Calculated properties

Task: estimate the TASK result for an O-vacancy–H complex near the interface of HfO<sub>2</sub> on SiO<sub>2</sub> on Si(001) (model 2) (interface 1 (upper Si(001) against SiO<sub>2</sub>) + 1.0 Å into a-SiO<sub>2</sub>) (remark: one site in one model; shallow levels aren't counted).
Answer: stable charge state q for E<sub>F</sub> = E<sub>V</sub> (Si) 1 e and most stable charge state for a Fermi level at the Si conduction-band edge 0.00 e

Q: What does HISS give for H interstitial near the SiO<sub>2</sub>–Si(111) interface (depth 0.8 Å in Si (interface 1), bonded to 2 Si in charge state +1 and to 1 Si in charge state -1) (remark: one site in one model; shallow levels aren't counted; its depth differs with its charge)?
A: The stable charge state q for E<sub>F</sub> = E<sub>V</sub> (Si) is 1 e and the most stable charge state for a Fermi level at the Si conduction-band edge is -1 e.

Q: What does DFT-HSE06 give for N on Si's site near the interface of HfO2 on Si(001) (8.2 Å into the Si from interface 2, the lower (001) face of Si against HfO2) (remark: one site in one model; shallow levels aren't counted)?
A: The stable charge state q for E<sub>F</sub> = E<sub>V</sub> (Si) is 1 e and the most stable charge state for a Fermi level at the Si conduction-band edge is -1 e.

Task: estimate the DFT-HSE06 result for an N vacancy with added H and F near the interface of Si3N4 on Si(001) (0.1 Å into the Si from interface 1) (remark: one site in one model; shallow levels aren't counted).
Answer: stable charge state q for E<sub>F</sub> = E<sub>V</sub> (Si) 1 e and most stable charge state for a Fermi level at the Si conduction-band edge 0.00 e

Q: What does HISS give for N interstitial near the Si<sub>4</sub>O<sub>5</sub>N<sub>2</sub>–Si(001) interface (depth 1.5 Å in Si (interface 2), bonded to 3 Si in charge state +1 and to 2 Si in charge state -1) (remark: one site in one model; shallow levels aren't counted; includes a wider rearrangement of the stack; its rebonding leaves an atom further out short of a bond; the defect moves or rebonds away from this site)?
A: The stable charge state q for E<sub>F</sub> = E<sub>V</sub> (Si) is 1 e and the most stable charge state for a Fermi level at the Si conduction-band edge is -1 e.

Q: What does HISS give for V_N near the Si<sub>2</sub>N<sub>2</sub>O/Si(001) interface (0.2 Å deep in Si, measured from interface 1) (remark: one site in one model; shallow levels aren't counted; the defect moves or rebonds away from this site)?
A: The stable charge state q for E<sub>F</sub> = E<sub>V</sub> (Si) is 1 e and the most stable charge state for a Fermi level at the Si conduction-band edge is -1 e.

Q: What does DFT-HSE06 give for a Si vacancy near the interface of Al2O3 on Si(001) (0.4 Å into the Si from interface 2, the lower (001) face of Si against Al2O3, at a site bonded to 2 O + 2 Si) (remark: one site in one model; shallow levels aren't counted; includes a wider rearrangement of the stack)?
A: The stable charge state q for E<sub>F</sub> = E<sub>V</sub> (Si) is 0.00 e and the most stable charge state for a Fermi level at the Si conduction-band edge is -2 e.